{"formula": "YIrGe", "sg": "Pnma", "case": "r²SCAN geometry, b < a < c setting", "xc": "PBEsol + Boltzmann transport with a constant mean free path", "remark": "the same calculation in r2SCAN missed its lab check; the mean Hall coefficient's sign depends on the scattering that is assumed", "ordinary low-field Hall coefficient RH for B ∥ a at 295 K (negative for electrons) [×10⁻¹⁰ m³/C]": 4.15, "low-field Hall coefficient R0 for H ∥ b at T = 295 K [×10⁻¹⁰ m³/C]": 2.04, "low-field ordinary Hall coefficient RH at 295 K for B ∥ c [×10⁻¹⁰ m³/C]": -7.22, "ordinary RH at 295 K (low-field limit, directional average, negative if electron-like) [×10⁻¹⁰ m³/C]": -0.346}
{"formula": "Mo₃NiB₃", "sg": "Cmcm", "case": "r²SCAN geometry, a < b < c setting", "xc": "LAK", "ρ₀λ product along a (constant mean free path approximation) [×10⁻¹⁶ Ω m²]": 15.3, "b-axis ρ₀λ figure of merit in the constant-mean-free-path approximation [×10⁻¹⁶ Ω m²]": 13.4, "c-axis ρ₀λ figure of merit in the constant-mean-free-path approximation [×10⁻¹⁶ Ω m²]": 14.8, "constant-mean-free-path ρλ (harmonic mean over the three principal axes) [×10⁻¹⁶ Ω m²]": 14.4}
{"formula": "amorphous Ga-Zn oxide (Ga:Zn = 5:1)", "case": "O atom (bonded to 3 Ga; 2.69 Å from the defect) at an O vacancy holding one H (charge +1; as H on metal; the missing O was bonded to 2 Ga and 2 Zn; nearest metals Ga at 1.9 Å, Zn at 2.0 Å, Zn at 2.3 Å, Ga at 2.4 Å and Ga at 3.2 Å)", "xc": "HSE06 on r2SCAN geometries", "remark": "such values missed their lab check; a learned potential made the glass", "electric quadrupole coupling constant C_Q of the O-17 nucleus [MHz]": 6.58}
{"formula": "ZrO₂ (polar orthorhombic, No. 29) doped with Ba and Ta on 3.12% and 6.25% of the cation sites respectively", "case": "no applied stress, random alloy modelled by one Zr₂₉Ta₂BaO₆₄ SQS, single-domain, axis convention: 1 the longest axis, 3 parallel to P on the fluorite-referenced branch", "xc": "DFT-LDA", "remark": "not checked against measurements", "elastic constant C44 [GPa]": 83, "elastic constant C55 [GPa]": 89, "elastic constant C66 [GPa]": 122}
{"formula": "pristine molybdenum (110) substrate", "case": "Si atom (in Cl3Si; bonded to 3 Cl, and to 2 Mo of the surface) of the adsorbed product of the step SiCl4 → SiCl3* + Cl*, surface concentration Γ = 0.89 nm⁻²", "xc": "PBEsol ΔSCF on r2SCAN+rVV10 geometries", "remark": "its lab check passed, but had no case like this; the product may have lower forms", "BE(Si 2p3/2) relative to the Fermi edge with single-line experimental calibration [eV]": 101.17}
{"formula": "single gas-phase pair of neutral Al and Br atoms", "case": "lowest state found, impact parameter b = 0, vs. Ecm", "xc": "scalar-relativistic MP2", "remark": "not checked against measurements", "closest-approach distance at 1 eV [Å]": 1.663, "closest-approach distance at 3 eV [Å]": 1.602, "closest-approach distance at 10 eV [Å]": 1.461, "closest-approach distance at 30 eV [Å]": 1.252, "closest-approach distance at 100 eV [Å]": 0.954, "closest-approach distance at 300 eV [Å]": 0.709}
{"formula": "gas-phase reaction SeH(iBu) → SeH + iBu", "xc": "a collision-limit estimate on PBE0-D3(BJ)", "remark": "not checked against measurements", "upper-limit estimate of log10(k∞ / s⁻¹) at T = 200 °C": -10.7, "upper-limit estimate of log10(k∞ / s⁻¹) at T = 300 °C": -5.6, "upper-limit estimate of log10(k∞ / s⁻¹) at T = 400 °C": -2.1}
{"formula": "gaseous NbCl4(SMe)⁺", "case": "doublet, cation of: tetrachloro(methanethiolato)niobium", "xc": "ωB97X-D3(BJ)", "highest Cl Hirshfeld spin population": 0.02, "Hirshfeld spin population on the methanethiolato ligand": 0.94}
{"formula": "ZnS", "sg": "F-43m", "case": "slip by 1/2[1-10] on (111), in the shuffle set, with 2×10²⁰ free holes per cm³", "xc": "PBEsol on r2SCAN geometries", "remark": "not checked against measurements", "unstable SFE with both in-plane and out-of-plane relaxation [mJ/m²]": 816}
{"formula": "amorphous carbon-doped silicon oxide (SiCOH) with a methyl/Si molar ratio of two thirds (represented by Si₂₇C₁₈O₄₅H₅₄)", "case": "reaction Si-CH3 + NH3 → Si-NH2 + CH4 of one molecule with one Si-CH3 bond, transition-state geometry for breaking one typical 1.84 Å bond joining the target Si (neighbors: 3 O, 1 C) to the leaving C (neighbors: 3 H, 1 Si, angles to this bond 109°, 110° and 113°)", "xc": "r2SCAN+rVV10", "remark": "the glass is a bond-switching model", "imaginary frequency (rest of the glass fixed) [1/cm]": 1175, "distance between the attacked Si and the leaving C [Å]": 2.23, "r(Si_attacked–N_molecule) [Å]": 1.87, "distance between the attacking molecule's nitrogen and the transferring hydrogen [Å]": 1.38, "distance between the leaving C and the transferred H [Å]": 1.30}
{"formula": "polar orthorhombic (Pca21) HfO₂ with Ce on 6.25% of the cation sites", "case": "(111) thin film, in-plane biaxial strain -1%, one Hf₃₀Ce₂O₆₄ quasirandom supercell, homogeneous ferroelectric switching along the polar/spacer layer-exchange path", "xc": "HSE06 on r2SCAN+rVV10 geometries", "remark": "another path to the same state is lower", "theoretical energy gap (at the transition state) [eV]": 4.15}
{"formula": "Si", "case": "Pt_Si–Sn_Si complex, total spin moment of 0 μB in the 0 charge state and 1 μB in the -1 charge state", "xc": "HSE06 hybrid DFT", "remark": "the spin is unsure; such energies were too low in their lab check", "vertical optical ionization energy, electron to the conduction band, initial charge state -1 [eV]": 0.27, "classical (Franck-Condon) emission energy for radiative hole capture at charge -1 [eV]": 0.87, "E_opt (vertical), hole photoionization to the valence band from charge 0 [eV]": 1.10}